DFT results

crystal	symmetry	case	functional	E_ads(F) from r2SCAN [eV]
TiGe	Pnma	(101) surface plane, slab: large	r2SCAN	-2.80
Cr3B2	P4/mbm	(001) surface, slab: large	r2SCAN	-1.845
Fe4Co3	R-3m	(11-20) surface plane	r2SCAN	-1.259
Ti8FeCu3	P4/mmm	(001) surface plane	r2SCAN	-2.605
WGeAs	C2/m	(20-1) surface plane	r2SCAN	-0.853
Sc3Fe7B2	R-3m	(0001) surface plane	r2SCAN	-2.59
Hf2Ta2C3	C2/m	(101) surface plane, slab: large	r2SCAN	-2.336
YMg8Cu4	I4/mmm	-	r2SCAN	-2.743
Zr3Cd4	I4/mmm	(107) surface, slab: large	r2SCAN	-2.839
ScTi2O5	C2/c	(10-1) surface plane	r2SCAN	-2.822
Cu3Au-type PdCu3	-	(111) surface plane	r2SCAN	-0.429
Co	Fm-3m	(111) surface plane	r2SCAN	-0.827
CsCl-type ZrCo	-	(110) surface plane	r2SCAN	-2.65
TaNi2	I4/mmm	(110) surface	r2SCAN	-1.941
Ti2WPd	P4/mmm	(001) surface	r2SCAN	-2.476
D023 ZrAl3	I4/mmm	(114) surface	r2SCAN	-1.896
ZrTiSi2	Pmn21	(010) surface plane, slab: large	r2SCAN	-2.837
ScCu3	I4/mmm	(100) surface, slab: large	r2SCAN	-2.603
Cu2MnTe3	Pmmn	(001) surface, slab: large	r2SCAN	0.35
Co3Sn4	C2/m	(20-1) surface plane	r2SCAN	-0.769
Zr8C4N3	C2/m	-	r2SCAN	-2.197
Ta2NbB2	P4/mbm	(201) surface plane, slab: large	r2SCAN	-2.374
CsCl-type RuSi	Pm-3m	(110) surface plane	r2SCAN	-0.737